Simulation summary

When Rb2CrF6 (I4/mmm) is calculated with PBE, the formation energy is -2.75 eV/atom.